Relaxed structures from a DFT study of these cases:
- a 2-atom W cluster on α-cristobalite SiO2(101) with 2.4 OSiMe3 and 2.4 OH per nm²
- a single W adatom on α-cristobalite SiO2(101) with 2.4 OSiMe3 and 2.4 OH per nm²
- a 3-atom W cluster on α-cristobalite SiO2(101) with 2.4 OSiMe3 and 2.4 OH per nm²
- a 4-atom W cluster on α-cristobalite SiO2(101) with 2.4 OSiMe3 and 2.4 OH per nm²
- a 5-atom W cluster on α-cristobalite SiO2(101) with 2.4 OSiMe3 and 2.4 OH per nm²
- a 6-atom W cluster on α-cristobalite SiO2(101) with 2.4 OSiMe3 and 2.4 OH per nm²

They can include metastable forms and reference structures, such as a clean host or a free molecule. Learned potentials proposed many of the starting structures, and made any amorphous part.

A slab (C12H48O64Si36W2), relaxed in r2SCAN+rVV10 with the first 40 atoms held:
162
Lattice="12.8567 0 0 -2.0524 12.6918 0 0 0 30.6" pbc="T T F"
H 7.08 2.814 2
H 3.353 5.987 2
H -0.375 9.16 2
H 8.755 12.333 2
H 1.73 0.184 2.474
H 10.859 3.357 2.474
H 7.132 6.53 2.474
H 3.405 9.703 2.474
O 5.86 1.102 3.332
O 2.133 4.275 3.332
O 11.262 7.448 3.332
O 7.535 10.621 3.332
Si 6.589 2.542 3.355
Si 2.862 5.715 3.355
Si -0.866 8.888 3.355
Si 8.264 12.061 3.355
Si 2.254 0.294 3.843
O 9.266 0.518 3.774
Si 11.383 3.467 3.843
O 5.539 3.691 3.774
Si 7.656 6.64 3.843
O 1.812 6.864 3.774
Si 3.929 9.813 3.843
O 10.942 10.037 3.774
O 0 2.816 3.898
O 9.129 5.989 3.898
O 5.402 9.162 3.898
O 1.675 12.335 3.898
Si 5.232 0.017 4.345
O 2.383 1.84 4.29
Si 1.505 3.19 4.345
O 11.512 5.013 4.29
Si 10.634 6.363 4.345
O 7.785 8.186 4.29
Si 6.907 9.536 4.345
O 4.058 11.358 4.29
O 7.806 2.577 4.414
O 4.078 5.75 4.414
O 0.351 8.923 4.414
O 9.48 12.096 4.414
Si 9.103 1.724 4.831
Si 5.377 4.892 4.85
Si 1.648 8.068 4.842
O 10.413 2.669 4.868
O 6.682 5.845 4.866
O 2.956 9.016 4.866
Si 10.778 11.232 4.85
O -0.778 12.194 4.869
O 5.259 0.621 5.842
O 1.54 3.818 5.84
O 10.683 7.002 5.827
O 6.937 10.154 5.849
O 8.871 1.131 6.308
O 5.191 4.301 6.341
O 1.429 7.481 6.326
O 10.58 10.612 6.328
O 9.565 5.098 7.211
Si 4.802 0.242 7.346
O 0.462 1.952 7.304
Si 1.114 3.435 7.348
Si 10.211 6.58 7.31
O 5.787 8.284 7.253
Si 6.47 9.746 7.343
O 2.063 11.471 7.329
O 11.081 0.595 7.651
Si 9.585 1.195 7.747
O 3.595 6.915 7.726
O 7.357 3.777 7.792
Si 5.854 4.367 7.816
Si 2.114 7.555 7.785
O 9.092 7.611 7.844
O -0.134 10.07 7.819
Si -1.638 10.65 7.814
O 3.73 1.332 7.856
O 0 4.461 7.911
O 5.383 10.796 7.921
Si 12.555 0.885 8.229
O 6.09 0.302 8.321
O 9.7 2.706 8.312
Si 8.868 4.093 8.273
O 11.465 6.632 8.323
Si 5.072 7.258 8.283
O 2.232 9.07 8.337
O -1.552 12.191 8.32
O 2.372 3.498 8.35
O 5.933 5.893 8.36
O 7.71 9.761 8.378
Si 1.353 10.437 8.358
O 8.712 0.297 8.749
O 4.96 3.484 8.82
O 1.21 6.679 8.789
O 10.299 9.767 8.796
Si 5.293 12.124 8.844
Si 3.613 2.587 8.868
Si -0.127 5.776 8.851
Si 8.961 8.86 8.872
O 12.476 1.426 9.787
O 8.958 4.691 9.777
O 5.044 7.859 9.791
H 4.611 8.706 9.937
O 1.364 11.017 9.864
H 12.202 2.336 9.957
H 8.46 5.487 9.988
H 0.579 11.446 10.254
O 3.359 2.069 10.36
O -0.332 5.338 10.385
O 8.739 8.286 10.35
O 5.129 11.76 10.402
H 7.511 2.222 10.561
H -0.082 8.447 10.672
H 11.053 8.117 10.943
H 5.876 1.744 11.016
H 6.643 6.113 11.039
H 6.44 9.889 11.13
H 9.78 0.836 11.188
C 6.915 1.754 11.35
H 3.794 4.978 11.322
H 0.849 3.507 11.45
C -0.806 8.005 11.364
W 10.313 12.398 11.532
Si 7.527 0.035 11.719
H 2.101 6.771 11.721
H 5.184 4.018 11.819
Si -0.308 6.256 11.781
Si 7.987 8.068 11.817
Si 3.146 2.645 11.905
C 7.285 6.341 11.894
H 7.829 11.87 11.86
C 9.39 0.158 11.954
C 4.133 4.222 12.035
H 8.04 5.56 12.002
C 6.629 9.317 12.037
H 0.865 1.866 12.167
H 6.985 2.396 12.232
C 1.324 2.867 12.194
H -0.761 8.589 12.298
H 5.692 8.837 12.326
W -1.136 11.087 12.436
H 10.387 5.324 12.528
C 1.411 6.387 12.476
H 3.319 0.39 12.845
H 6.644 6.281 12.779
H 6.908 10.018 12.826
H 9.631 0.57 12.938
H 1.806 5.446 12.851
C 11.397 5.372 12.941
H 3.574 11.777 12.945
H 4.075 4.661 13.034
H 4.825 1.281 13.146
C 3.741 1.366 13.11
H 11.744 4.344 13.079
H 9.627 9.327 13.136
H 1.128 3.28 13.186
H 10.021 7.595 13.198
C 9.206 8.314 13.196
C 4.622 11.969 13.184
H 1.403 7.102 13.304
H 5.077 11.023 13.472
H 11.347 5.842 13.925
H 4.653 12.637 14.048
H 3.387 1.61 14.115
H 8.678 8.229 14.151

A slab (C12H48O64Si36W2), relaxed in r2SCAN+rVV10 with the first 40 atoms held:
162
Lattice="12.8567 0 0 -2.0524 12.6918 0 0 0 30.6" pbc="T T F"
H 7.08 2.814 2
H 3.353 5.987 2
H -0.375 9.16 2
H 8.755 12.333 2
H 1.73 0.184 2.474
H 10.859 3.357 2.474
H 7.132 6.53 2.474
H 3.405 9.703 2.474
O 5.86 1.102 3.332
O 2.133 4.275 3.332
O 11.262 7.448 3.332
O 7.535 10.621 3.332
Si 6.589 2.542 3.355
Si 2.862 5.715 3.355
Si -0.866 8.888 3.355
Si 8.264 12.061 3.355
Si 2.254 0.294 3.843
O 9.266 0.518 3.774
Si 11.383 3.467 3.843
O 5.539 3.691 3.774
Si 7.656 6.64 3.843
O 1.812 6.864 3.774
Si 3.929 9.813 3.843
O 10.942 10.037 3.774
O 0 2.816 3.898
O 9.129 5.989 3.898
O 5.402 9.162 3.898
O 1.675 12.335 3.898
Si 5.232 0.017 4.345
O 2.383 1.84 4.29
Si 1.505 3.19 4.345
O 11.512 5.013 4.29
Si 10.634 6.363 4.345
O 7.785 8.186 4.29
Si 6.907 9.536 4.345
O 4.058 11.358 4.29
O 7.806 2.577 4.414
O 4.078 5.75 4.414
O 0.351 8.923 4.414
O 9.48 12.096 4.414
Si 9.102 1.724 4.835
Si 5.376 4.892 4.846
Si 1.647 8.067 4.833
O 10.412 2.669 4.867
O 6.682 5.844 4.866
O 2.956 9.012 4.865
Si 10.784 11.234 4.858
O -0.777 12.2 4.864
O 5.248 0.634 5.841
O 1.527 3.826 5.843
O 10.677 6.993 5.831
O 6.936 10.148 5.845
O 8.87 1.135 6.314
O 5.177 4.293 6.329
O 1.405 7.442 6.293
O 10.653 10.634 6.356
O 0.449 1.913 7.225
O 9.605 5.074 7.245
O 2.132 11.38 7.226
Si 4.823 0.167 7.333
Si 1.115 3.385 7.34
Si 10.253 6.556 7.324
O 5.876 8.212 7.25
Si 6.497 9.703 7.336
O 3.641 6.865 7.583
O 11.063 0.595 7.672
O 7.367 3.765 7.729
Si 2.155 7.48 7.717
Si 9.557 1.171 7.767
Si 5.854 4.318 7.795
O 3.714 1.185 7.93
O 9.153 7.583 7.9
O -0.076 10.114 7.933
Si -1.585 10.67 7.858
O 5.381 10.711 7.925
O 0.01 4.366 8
Si 12.536 0.906 8.216
Si 5.08 7.205 8.239
O 6.114 0.234 8.297
O 2.391 3.393 8.323
Si 8.854 4.077 8.279
O 11.542 6.598 8.291
O 2.268 8.983 8.279
O 7.759 9.759 8.335
Si 1.473 10.398 8.345
O 9.657 2.674 8.361
O 5.907 5.825 8.392
O -1.547 12.222 8.367
O 8.711 0.223 8.739
O 1.303 6.567 8.73
O 4.988 3.366 8.764
O 10.331 9.779 8.812
Si 5.297 12.043 8.846
Si 3.63 2.499 8.861
Si -0.074 5.737 8.864
Si 8.995 8.87 8.875
O 4.942 7.824 9.73
O 12.549 1.5 9.753
O 8.87 4.69 9.779
H 4.544 8.696 9.829
O 1.731 11.044 9.788
H 12.188 2.373 9.946
H 8.473 5.554 9.925
H -0.105 8.529 10.253
O 3.366 2.078 10.405
O -0.274 5.434 10.434
O 8.711 8.337 10.357
O 5.126 11.651 10.389
H 1.019 11.212 10.491
H 7.743 2.026 10.559
H 3.945 5.142 10.835
W 1.425 0.143 10.934
H 6.022 1.767 10.862
H 11.135 8.236 10.895
C -0.661 8.186 11.129
C 7.019 1.665 11.294
H 5.366 4.223 11.339
H 2.329 7 11.273
H 6.341 9.859 11.409
H 7.794 12.683 11.438
H 1.032 3.79 11.462
C 4.343 4.488 11.614
H 7.111 6.009 11.749
Si -0.065 6.519 11.697
Si 5.345 12.588 11.758
Si 3.345 2.935 11.863
Si 8.155 8.233 11.917
H -0.456 8.911 11.935
H 5.696 8.322 11.973
H 8.828 5.814 12.133
C 1.726 6.74 12.146
C 6.497 9.046 12.118
H 7.089 2.33 12.159
C 1.549 3.233 12.244
C 7.946 6.427 12.32
C 7.131 12.523 12.293
H 1.042 2.265 12.39
W -0.729 11.317 12.403
H 4.386 5.069 12.539
H 2.171 5.868 12.619
H 9.702 10.029 12.584
H 3.154 11.911 12.646
H 7.416 11.581 12.763
H 10.755 5.822 12.923
H 1.799 7.575 12.851
H 9.384 0.632 13.01
C 9.404 9.065 13.023
C 4.183 11.872 13.015
C 11.823 5.863 13.139
H 6.409 9.457 13.126
H 5.128 1.772 13.163
C 4.055 1.926 13.244
H 1.441 3.777 13.186
H 10.306 8.468 13.162
H 4.432 10.824 13.191
H 3.557 0.955 13.294
H -0.709 4.855 13.402
H 7.687 6.319 13.378
H -0.893 6.5 14.017
H 8.978 9.267 14.008
H 4.221 12.396 13.973
H 3.859 2.453 14.183

A slab (C12H48O64Si36W2), relaxed in r2SCAN+rVV10 with the first 40 atoms held:
162
Lattice="12.8567 0 0 -2.0524 12.6918 0 0 0 30.6" pbc="T T F"
H 7.08 2.814 2
H 3.353 5.987 2
H -0.375 9.16 2
H 8.755 12.333 2
H 1.73 0.184 2.474
H 10.859 3.357 2.474
H 7.132 6.53 2.474
H 3.405 9.703 2.474
O 5.86 1.102 3.332
O 2.133 4.275 3.332
O 11.262 7.448 3.332
O 7.535 10.621 3.332
Si 6.589 2.542 3.355
Si 2.862 5.715 3.355
Si -0.866 8.888 3.355
Si 8.264 12.061 3.355
Si 2.254 0.294 3.843
O 9.266 0.518 3.774
Si 11.383 3.467 3.843
O 5.539 3.691 3.774
Si 7.656 6.64 3.843
O 1.812 6.864 3.774
Si 3.929 9.813 3.843
O 10.942 10.037 3.774
O 0 2.816 3.898
O 9.129 5.989 3.898
O 5.402 9.162 3.898
O 1.675 12.335 3.898
Si 5.232 0.017 4.345
O 2.383 1.84 4.29
Si 1.505 3.19 4.345
O 11.512 5.013 4.29
Si 10.634 6.363 4.345
O 7.785 8.186 4.29
Si 6.907 9.536 4.345
O 4.058 11.358 4.29
O 7.806 2.577 4.414
O 4.078 5.75 4.414
O 0.351 8.923 4.414
O 9.48 12.096 4.414
Si 9.104 1.725 4.829
Si 5.377 4.893 4.847
Si 1.648 8.068 4.842
Si 10.778 11.234 4.849
O 10.413 2.669 4.866
O 6.682 5.846 4.863
O 2.956 9.016 4.864
O -0.778 12.194 4.868
O 5.259 0.61 5.845
O 1.539 3.803 5.845
O 10.688 7.006 5.826
O 6.933 10.159 5.845
O 8.876 1.13 6.303
O 5.189 4.305 6.337
O 1.429 7.479 6.323
O 10.587 10.625 6.335
O 9.597 5.095 7.205
Si 10.24 6.574 7.314
O 5.811 8.276 7.251
Si 6.479 9.743 7.34
O 2.084 11.458 7.349
Si 4.818 0.229 7.355
O 0.51 1.934 7.352
Si 1.143 3.426 7.362
O 11.098 0.617 7.63
Si 9.595 1.196 7.739
O 3.611 6.924 7.698
O 7.377 3.795 7.75
Si 5.871 4.367 7.802
Si 2.124 7.546 7.778
O -0.128 10.082 7.82
Si -1.633 10.645 7.819
O 3.748 1.32 7.866
O 0.022 4.437 7.93
O 9.127 7.604 7.864
O 5.39 10.781 7.933
O 6.114 0.295 8.316
Si 12.553 0.892 8.256
O 9.698 2.704 8.307
O 2.416 3.503 8.343
Si 8.88 4.096 8.26
O 11.504 6.619 8.311
Si 5.082 7.256 8.275
O 2.227 9.057 8.338
O 5.938 5.889 8.356
O 7.734 9.763 8.353
Si 1.36 10.431 8.377
O -1.585 12.174 8.379
O 8.738 0.277 8.731
O 5.002 3.467 8.808
O 1.244 6.65 8.78
O 10.303 9.775 8.819
Si 5.313 12.117 8.847
Si 3.649 2.583 8.866
Si -0.099 5.759 8.861
Si 8.966 8.857 8.878
O 12.448 1.366 9.826
O 8.952 4.698 9.76
O 5.04 7.852 9.783
H 4.587 8.688 9.93
O 1.37 11.026 9.87
H 8.42 5.47 9.975
H 12.341 2.286 10.092
O 3.405 2.089 10.366
O -0.302 5.332 10.395
O 8.711 8.315 10.357
H 0.554 11.284 10.353
O 5.16 11.77 10.408
H 7.748 2.233 10.581
H -0.1 8.412 10.585
H 11.052 8.05 10.867
H 6.085 1.818 10.999
H 9.959 0.598 11.088
H 6.685 6.091 11.081
H 3.833 5.038 11.217
H 6.37 9.846 11.194
W 10.675 12.024 11.235
C -0.81 7.992 11.305
C 7.118 1.781 11.351
H 0.928 3.582 11.446
Si 7.649 0.03 11.712
H 5.235 4.1 11.728
H 2.123 6.805 11.699
Si -0.284 6.277 11.779
Si 7.995 8.069 11.838
C 9.516 0.02 11.905
Si 3.213 2.721 11.889
C 7.351 6.321 11.918
H 7.883 11.7 11.89
C 4.186 4.309 11.95
H 8.13 5.56 11.987
H 0.925 1.935 12.146
C 6.581 9.251 12.082
H 7.198 2.41 12.241
C 1.393 2.928 12.186
H -0.809 8.664 12.171
H 5.666 8.716 12.344
C 1.438 6.435 12.466
H 10.433 5.317 12.552
H 9.816 0.489 12.846
H 6.741 6.23 12.822
W -0.788 11.558 12.76
H 3.52 0.491 12.876
H 4.14 4.783 12.934
H 1.844 5.51 12.868
H 6.816 9.936 12.898
C 11.443 5.39 12.96
H 3.644 11.936 12.969
C 3.875 1.5 13.123
H 11.807 4.372 13.12
H 9.687 9.358 13.076
H 4.964 1.477 13.151
H 1.193 3.339 13.178
H 10.038 7.629 13.197
C 9.236 8.364 13.183
C 4.709 12.033 13.19
H 1.423 7.175 13.272
H 5.079 11.047 13.47
H 11.387 5.882 13.934
H 6.865 0 14.056
H 3.515 1.739 14.127
H 8.724 8.324 14.149

A slab (C12H48O64Si36W2), relaxed in r2SCAN+rVV10 with the first 40 atoms held:
162
Lattice="12.8567 0 0 -2.0524 12.6918 0 0 0 30.6" pbc="T T F"
H 7.08 2.814 2
H 3.353 5.987 2
H -0.375 9.16 2
H 8.755 12.333 2
H 1.73 0.184 2.474
H 10.859 3.357 2.474
H 7.132 6.53 2.474
H 3.405 9.703 2.474
O 5.86 1.102 3.332
O 2.133 4.275 3.332
O 11.262 7.448 3.332
O 7.535 10.621 3.332
Si 6.589 2.542 3.355
Si 2.862 5.715 3.355
Si -0.866 8.888 3.355
Si 8.264 12.061 3.355
Si 2.254 0.294 3.843
O 9.266 0.518 3.774
Si 11.383 3.467 3.843
O 5.539 3.691 3.774
Si 7.656 6.64 3.843
O 1.812 6.864 3.774
Si 3.929 9.813 3.843
O 10.942 10.037 3.774
O 0 2.816 3.898
O 9.129 5.989 3.898
O 5.402 9.162 3.898
O 1.675 12.335 3.898
Si 5.232 0.017 4.345
O 2.383 1.84 4.29
Si 1.505 3.19 4.345
O 11.512 5.013 4.29
Si 10.634 6.363 4.345
O 7.785 8.186 4.29
Si 6.907 9.536 4.345
O 4.058 11.358 4.29
O 7.806 2.577 4.414
O 4.078 5.75 4.414
O 0.351 8.923 4.414
O 9.48 12.096 4.414
Si 9.104 1.726 4.83
Si 5.374 4.89 4.842
Si 1.65 8.065 4.844
O 10.412 2.672 4.867
O 6.681 5.843 4.866
O 2.955 9.017 4.865
Si 10.776 11.235 4.855
O -0.775 12.188 4.865
O 5.285 0.627 5.84
O 1.553 3.814 5.838
O 10.692 6.995 5.832
O 6.909 10.152 5.856
O 8.874 1.146 6.312
O 5.165 4.263 6.312
O 1.46 7.451 6.323
O 10.556 10.647 6.342
O 9.52 5.107 7.186
Si 4.78 0.234 7.324
O 0.456 1.92 7.26
Si 1.104 3.399 7.332
Si 10.204 6.569 7.307
O 5.765 8.288 7.261
O 2.05 11.463 7.25
Si 6.455 9.741 7.357
O 11.068 0.608 7.673
O 7.337 3.715 7.744
Si 9.588 1.223 7.75
O 3.721 1.337 7.821
Si 5.845 4.339 7.773
O 3.595 6.917 7.822
Si 2.107 7.539 7.8
O 9.104 7.619 7.842
O -0.155 10.11 7.778
Si -1.652 10.698 7.827
O -0.014 4.436 7.874
O 5.392 10.796 7.988
Si 8.826 4.098 8.245
Si 12.54 0.923 8.277
O 9.689 2.734 8.325
O 5.981 5.873 8.257
O 11.441 6.581 8.343
Si 5.105 7.237 8.309
O 2.174 9.066 8.319
Si 1.334 10.459 8.312
O 6.036 0.268 8.35
O 2.344 3.475 8.359
O 7.712 9.76 8.373
O -1.592 12.213 8.385
O 8.674 0.343 8.74
Si 3.603 2.578 8.849
O 4.939 3.494 8.8
Si -0.135 5.727 8.839
O 1.183 6.659 8.788
O 10.302 9.788 8.814
Si 5.279 12.152 8.848
Si 8.973 8.873 8.856
O 8.846 4.742 9.738
O 12.455 1.565 9.764
H 12.186 2.485 9.849
O 5.229 7.771 9.818
O 1.256 11.142 9.767
H 8.322 5.538 9.877
H 7.439 2.389 10.239
O 3.395 2.049 10.342
H 4.514 8.294 10.297
O 8.753 8.308 10.346
O -0.326 5.234 10.362
H 1.937 10.877 10.454
O 5.171 11.917 10.475
H -0.148 8.225 10.629
H 10.996 7.992 10.933
H 5.944 1.909 11.031
H 6.262 9.617 10.957
H 10.002 1.33 11.079
H 8.052 12.275 11.142
C 7.023 1.999 11.168
H 6.562 6.271 11.173
H 3.589 4.92 11.35
C -0.871 7.853 11.366
Si 7.786 0.371 11.607
C 9.647 0.451 11.62
H 0.803 3.308 11.591
W 2.469 8.833 11.603
Si -0.497 6.076 11.789
Si 8.015 8.168 11.816
W 4.099 10.212 11.835
Si 3.14 2.54 11.901
H 7.216 2.743 11.945
H 5.041 4.104 11.911
C 6.712 9.5 11.95
H 0.88 1.596 12
C 7.247 6.486 11.995
C 3.967 4.203 12.085
H 10.102 5.155 12.136
H 7.985 5.687 12.079
H 1.955 6.29 12.143
C 1.31 2.575 12.22
H -0.797 8.497 12.246
H 7.148 10.444 12.275
H 3.779 0.271 12.641
H 10.03 0.513 12.643
C 11.025 5.175 12.717
H 5.962 9.155 12.692
C 1.088 6.052 12.772
H 11.343 4.138 12.863
H 6.647 6.47 12.911
C 3.917 1.283 13.033
H 9.754 9.433 13.04
H 3.825 4.639 13.076
H 4.985 1.458 13.157
H 1.294 5.089 13.239
C 9.233 8.484 13.186
H 1.102 2.813 13.267
H 9.978 7.698 13.287
H 4.07 12.149 13.313
C 5.127 12.464 13.28
H 1.04 6.803 13.568
H 10.819 5.6 13.701
H 5.748 11.677 13.714
H 7.233 0.622 13.972
H 3.46 1.322 14.025
H 8.684 8.546 14.131

A slab (C12H48O64Si36W2), relaxed in r2SCAN+rVV10 with the first 40 atoms held:
162
Lattice="12.8567 0 0 -2.0524 12.6918 0 0 0 30.6" pbc="T T F"
H 7.08 2.814 2
H 3.353 5.987 2
H -0.375 9.16 2
H 8.755 12.333 2
H 1.73 0.184 2.474
H 10.859 3.357 2.474
H 7.132 6.53 2.474
H 3.405 9.703 2.474
O 5.86 1.102 3.332
O 2.133 4.275 3.332
O 11.262 7.448 3.332
O 7.535 10.621 3.332
Si 6.589 2.542 3.355
Si 2.862 5.715 3.355
Si -0.866 8.888 3.355
Si 8.264 12.061 3.355
Si 2.254 0.294 3.843
O 9.266 0.518 3.774
Si 11.383 3.467 3.843
O 5.539 3.691 3.774
Si 7.656 6.64 3.843
O 1.812 6.864 3.774
Si 3.929 9.813 3.843
O 10.942 10.037 3.774
O 0 2.816 3.898
O 9.129 5.989 3.898
O 5.402 9.162 3.898
O 1.675 12.335 3.898
Si 5.232 0.017 4.345
O 2.383 1.84 4.29
Si 1.505 3.19 4.345
O 11.512 5.013 4.29
Si 10.634 6.363 4.345
O 7.785 8.186 4.29
Si 6.907 9.536 4.345
O 4.058 11.358 4.29
O 7.806 2.577 4.414
O 4.078 5.75 4.414
O 0.351 8.923 4.414
O 9.48 12.096 4.414
Si 9.106 1.726 4.833
Si 5.376 4.893 4.849
Si 1.647 8.062 4.838
Si 10.774 11.236 4.848
O 10.413 2.671 4.864
O 6.681 5.846 4.863
O 2.948 9.022 4.867
O -0.771 12.183 4.867
O 5.273 0.606 5.849
O 1.562 3.818 5.836
O 10.71 7.004 5.823
O 6.909 10.141 5.86
O 8.891 1.15 6.318
O 5.182 4.308 6.339
O 1.435 7.418 6.297
O 10.534 10.652 6.333
O 9.491 5.147 7.177
O 0.471 1.928 7.25
Si 1.098 3.416 7.329
Si 10.202 6.595 7.296
O 5.717 8.345 7.326
Si 4.798 0.294 7.356
Si 6.454 9.775 7.374
O 2.037 11.531 7.393
O 11.081 0.64 7.703
Si 9.601 1.261 7.759
O 3.739 1.406 7.817
O 7.325 3.778 7.803
Si 5.836 4.407 7.816
O 3.582 6.902 7.78
Si 2.09 7.498 7.767
O 9.117 7.678 7.788
O -0.189 10.091 7.754
Si -1.685 10.711 7.814
O -0.036 4.442 7.851
O 5.415 10.877 7.965
O 2.16 9.049 8.229
Si 12.563 0.943 8.282
O 9.695 2.78 8.303
Si 8.83 4.145 8.264
O 5.955 5.938 8.323
O 11.428 6.59 8.342
Si 1.3 10.403 8.261
O 6.067 0.348 8.357
O 2.324 3.504 8.374
Si 5.048 7.283 8.356
O 7.709 9.779 8.391
O -1.568 12.224 8.363
O 8.69 0.398 8.762
O 4.916 3.562 8.83
Si -0.155 5.722 8.836
O 1.17 6.647 8.769
O 10.288 9.825 8.826
Si 3.596 2.63 8.868
Si 8.971 8.882 8.859
Si 5.301 12.207 8.866
O 12.533 1.567 9.774
O 8.909 4.781 9.754
O 1.226 10.973 9.82
H 12.25 2.478 9.898
H 8.415 5.587 9.934
O 5.049 7.806 9.874
H 4.442 8.492 10.25
O 3.396 2.048 10.343
H 7.558 2.402 10.3
O 8.795 8.25 10.317
O -0.328 5.223 10.353
H 0.705 10.463 10.461
O 5.171 11.948 10.492
H 0.074 8.188 10.67
H 11.163 8.043 10.812
W 3.213 10.84 10.88
H 8.1 12.319 10.877
H 6.342 9.765 11.035
H 10.07 1.367 11.083
H 6.055 1.919 11.076
C 7.134 2 11.221
H 6.542 6.357 11.196
C -0.748 7.875 11.324
H 3.629 4.926 11.373
C 9.75 0.416 11.514
H 0.844 3.298 11.621
Si 7.889 0.357 11.658
Si -0.425 6.095 11.779
Si 8.082 8.2 11.822
Si 3.184 2.54 11.917
H 5.094 4.085 11.868
C 6.914 9.621 11.949
H 7.319 2.734 12.01
C 7.243 6.548 12.011
H 0.925 1.596 12.069
C 4.028 4.195 12.08
H 7.95 5.718 12.087
H 1.988 6.494 12.059
H 10.161 5.225 12.229
H -0.706 8.511 12.21
H 7.472 10.534 12.162
C 1.358 2.58 12.261
H 10.215 0.322 12.499
W 3.055 9.436 12.452
H 3.8 0.257 12.685
C 1.192 6.087 12.69
H 6.183 9.473 12.749
C 11.117 5.214 12.755
H 11.418 4.168 12.865
H 6.655 6.552 12.934
C 3.976 1.282 13.034
H 1.5 5.107 13.049
H 9.913 9.36 13.013
H 5.053 1.428 13.111
H 3.926 4.618 13.083
H 10.085 7.613 13.213
C 9.365 8.425 13.151
H 1.161 2.843 13.303
C 5.36 12.523 13.369
H 4.288 12.384 13.501
H 1.103 6.753 13.554
H 5.85 11.595 13.659
H 10.977 5.625 13.756
H 7.751 0.623 14.049
H 3.563 1.357 14.043
H 8.847 8.488 14.113

A slab (C12H48O64Si36W2), relaxed in r2SCAN+rVV10 with the first 40 atoms held:
162
Lattice="12.8567 0 0 -2.0524 12.6918 0 0 0 30.6" pbc="T T F"
H 7.08 2.814 2
H 3.353 5.987 2
H -0.375 9.16 2
H 8.755 12.333 2
H 1.73 0.184 2.474
H 10.859 3.357 2.474
H 7.132 6.53 2.474
H 3.405 9.703 2.474
O 5.86 1.102 3.332
O 2.133 4.275 3.332
O 11.262 7.448 3.332
O 7.535 10.621 3.332
Si 6.589 2.542 3.355
Si 2.862 5.715 3.355
Si -0.866 8.888 3.355
Si 8.264 12.061 3.355
Si 2.254 0.294 3.843
O 9.266 0.518 3.774
Si 11.383 3.467 3.843
O 5.539 3.691 3.774
Si 7.656 6.64 3.843
O 1.812 6.864 3.774
Si 3.929 9.813 3.843
O 10.942 10.037 3.774
O 0 2.816 3.898
O 9.129 5.989 3.898
O 5.402 9.162 3.898
O 1.675 12.335 3.898
Si 5.232 0.017 4.345
O 2.383 1.84 4.29
Si 1.505 3.19 4.345
O 11.512 5.013 4.29
Si 10.634 6.363 4.345
O 7.785 8.186 4.29
Si 6.907 9.536 4.345
O 4.058 11.358 4.29
O 7.806 2.577 4.414
O 4.078 5.75 4.414
O 0.351 8.923 4.414
O 9.48 12.096 4.414
Si 9.105 1.726 4.832
Si 5.375 4.891 4.85
Si 1.65 8.064 4.843
Si 10.773 11.237 4.848
O 10.413 2.671 4.866
O 6.681 5.843 4.864
O 2.952 9.022 4.866
O -0.771 12.183 4.868
O 5.299 0.643 5.833
O 1.557 3.805 5.842
O 10.7 6.986 5.832
O 6.905 10.124 5.867
O 8.887 1.139 6.311
O 5.167 4.292 6.332
O 1.45 7.46 6.322
O 10.516 10.663 6.335
O 0.409 1.922 7.237
O 9.485 5.122 7.199
O 2.023 11.464 7.182
Si 4.776 0.229 7.297
Si 1.076 3.395 7.327
Si 10.192 6.575 7.308
O 5.77 8.271 7.332
Si 6.459 9.727 7.377
O 11.045 0.592 7.74
O -0.199 10.105 7.73
Si 9.565 1.225 7.766
O 3.676 1.286 7.806
O 7.309 3.742 7.795
Si 5.811 4.349 7.815
O 3.573 6.941 7.839
Si 2.082 7.535 7.807
O 9.107 7.657 7.804
Si -1.697 10.708 7.813
O -0.029 4.444 7.858
O 5.385 10.796 7.969
Si 1.295 10.442 8.197
Si 12.531 0.929 8.286
O 9.67 2.741 8.32
Si 8.811 4.113 8.272
O 2.139 9.082 8.303
O 5.992 0.23 8.361
O 2.306 3.429 8.372
O 5.906 5.864 8.365
O 11.418 6.575 8.353
Si 5.066 7.253 8.387
O 7.71 9.767 8.399
O -1.567 12.223 8.377
O 8.624 0.358 8.737
Si 3.57 2.532 8.839
O 4.903 3.442 8.793
Si -0.156 5.722 8.847
O 1.158 6.66 8.783
O 10.286 9.815 8.824
Si 8.971 8.868 8.87
Si 5.259 12.133 8.86
O 1.302 11.112 9.71
O 12.526 1.562 9.774
O 8.872 4.735 9.767
H 0.858 11.961 9.846
H 12.217 2.464 9.904
O 5.135 7.805 9.89
H 8.378 5.54 9.955
O 3.359 1.918 10.309
H 7.487 2.323 10.265
O 8.803 8.244 10.332
H 4.485 8.407 10.346
O -0.323 5.204 10.358
O 5.13 11.871 10.477
H 0.085 8.208 10.755
H 11.176 8.017 10.85
H 8.056 12.285 10.868
H 5.987 1.842 11.048
W 3.196 10.589 10.969
H 9.995 1.334 11.072
H 6.376 9.778 11.077
C 7.066 1.925 11.19
H 6.558 6.338 11.213
H 3.563 4.842 11.251
C -0.742 7.844 11.375
C 9.691 0.377 11.501
Si 7.829 0.287 11.635
H 0.821 3.239 11.611
H 5.057 4.036 11.724
Si -0.426 6.062 11.796
Si 8.099 8.183 11.842
Si 3.162 2.472 11.876
H 7.252 2.666 11.973
C 3.996 4.135 11.964
C 7.257 6.531 12.029
C 6.944 9.611 11.991
H 0.898 1.539 12.069
H 7.965 5.703 12.11
H 1.992 6.419 12.088
C 1.342 2.521 12.244
H 10.159 5.181 12.222
H 7.511 10.514 12.225
H -0.732 8.459 12.277
H 10.154 0.292 12.488
W 3.05 9.167 12.516
H 3.811 0.215 12.701
C 1.188 6.02 12.716
C 11.112 5.165 12.754
H 6.207 9.453 12.783
H 11.412 4.117 12.856
C 3.968 1.251 13.025
H 3.916 4.584 12.957
H 6.667 6.538 12.95
H 9.941 9.316 13.042
H 5.042 1.412 13.111
H 1.482 5.033 13.067
H 10.086 7.567 13.245
C 9.379 8.39 13.176
H 1.165 2.791 13.288
C 5.284 12.454 13.342
H 4.217 12.259 13.447
H 1.106 6.679 13.585
H 5.812 11.554 13.655
H 10.962 5.563 13.759
H 7.614 0.575 14.023
H 3.541 1.343 14.027
H 8.852 8.46 14.133
